## ordered WS1.5Se0.5 (space group P2/m, #10)
r2SCAN+D3(BJ) results
bulk modulus: 60 GPa